formula, case, theory, remark, initial-state adsorption energy ΔE_ads (negative if energetically favourable) [eV], overall reaction energy ΔE (isolated reactants → isolated products) [eV], E_rxn at the preferred site among those considered (non-interacting reactants to non-interacting products) [eV]
α-cristobalite SiO2(101) with a single-silanol surface concentration of 4.9 × 10¹⁴ cm⁻², "reaction O-SiH(NMe2)(OH)* + H2O → O-SiH(OH)2* + HNMe2 (co-reactant's ligand exchange; following O-H* + SiH(NMe2)3 → O-SiH(NMe2)2* + HNMe2 and then O-SiH(NMe2)2* + H2O → O-SiH(NMe2)(OH)* + HNMe2; the grafted Si is bonded to one O of the surface), 1.63 nm² supercell", RPBE//r2SCAN+rVV10, not checked against measurements, -0.46, -0.31, -0.69